Computed values

| crystal | space group | method | remark | average effective mass of holes [m₀] | lab value |
|---|---|---|---|---|---|
| orthorhombic MgSeO<sub>4</sub> | Cmcm | r²SCAN, averaged at 300 K, over all directions | - | 2.35 | - |
| cubic TaTl<sub>3</sub>Se<sub>4</sub> | I-43m | r²SCAN+rVV10, averaged at 300 K | - | 0.83 | - |
| P2-CoNaO<sub>2</sub> | P6<sub>3</sub>/mmc | r²SCAN, averaged at 300 K, over all directions | - | 4.49 | - |
| CdGaAsS | R3m | r²SCAN+rVV10, averaged at 300 K | - | 0.42 | - |
| tetragonal Ga<sub>2</sub>MgSiN<sub>4</sub> | I-42m | r²SCAN+rVV10, without spin-orbit coupling, averaged at 300 K, over all directions | - | 1.22 | - |
| cubic HfZnF<sub>6</sub> | Fm-3m | r²SCAN+rVV10, averaged at 300 K | - | 1.48 | - |
| α-Li<sub>3</sub>BN<sub>2</sub> | - | r²SCAN+rVV10, without spin-orbit coupling, averaged at 300 K, over all directions | - | 1.49 | - |
| Ag2ZnSiS4 | Pc | r²SCAN, averaged at 300 K, over all directions | - | 1.17 | - |
| rhombohedral Al4C3 | R-3m | r²SCAN, averaged at 300 K, over all directions | - | 1.85 | - |
| GdBiS3 | R3c | r²SCAN+rVV10, without spin-orbit coupling, averaged at 300 K, over all directions | - | 0.52 | - |
| TlScS2 | P63/mmc | r²SCAN, averaged at 300 K, over all directions | - | 0.37 | - |
| trigonal Ca<sub>2</sub>O<sub>2</sub>F<sub>2</sub> | P-3m1 | r²SCAN+rVV10, averaged at 300 K | or more | 50.00 | - |
| rhombohedral YLa<sub>3</sub>O<sub>6</sub> | R-3 | r²SCAN, averaged at 300 K, over all directions | - | 7.79 | - |
| trigonal CsK<sub>2</sub>ScP<sub>2</sub>O<sub>8</sub> | P-3m1 | r²SCAN+rVV10, averaged at 300 K | - | 3.83 | - |
| rhombohedral AlZnAsS | R3m | r²SCAN+rVV10, without spin-orbit coupling, averaged at 300 K, over all directions | - | 0.53 | - |
| ZnGeO<sub>3</sub> ilmenite | - | r²SCAN, averaged at 300 K, over all directions | - | 3.03 | - |
| Ruddlesden–Popper Sn<sub>2</sub>Ba<sub>3</sub>O<sub>7</sub> | - | r²SCAN, without spin-orbit coupling, averaged at 300 K, over all directions | - | 3.53 | - |
| monoclinic Ca<sub>2</sub>Ge<sub>3</sub>O<sub>8</sub> | C2/m | r²SCAN, averaged at 300 K, over all directions | - | 4.21 | - |
| AlSb | F-43m | r²SCAN+rVV10, averaged at 300 K | - | 0.38 | hole mass 0.4 m_e (mean value) |
| Ga4SnO8 | C2/m | r²SCAN+rVV10, averaged at 300 K | - | 4.50 | - |
| orthorhombic WZr<sub>3</sub>N<sub>6</sub> | Cmc2<sub>1</sub> | r²SCAN, averaged at 300 K, over all directions | - | 2.08 | - |
| tetragonal Ga<sub>2</sub>TeS<sub>2</sub> | I4<sub>1</sub>md | r²SCAN+rVV10, without spin-orbit coupling, averaged at 300 K, over all directions | - | 2.32 | - |
| orthorhombic LiGe<sub>2</sub>N<sub>3</sub> | Cmc2<sub>1</sub> | r²SCAN, without spin-orbit coupling, averaged at 300 K, over all directions | - | 2.28 | - |
| 2H-CdI<sub>2</sub> | - | r²SCAN+rVV10, without spin-orbit coupling, averaged at 300 K, over all directions | - | 0.91 | - |